Q: What does DFT (PBEsol) give for Cd4Zn4S7Se in P3m1?
A: The elastic Debye temperature is 259.2 K.

Q: What does DFT (r2SCAN) give for Cd<sub>2</sub>Ir in Fm-3m, no. 225?
A: The electron-phonon coupling constant λ is 0.145 and the electrons' mean free path at 300 K is 26.80 nm.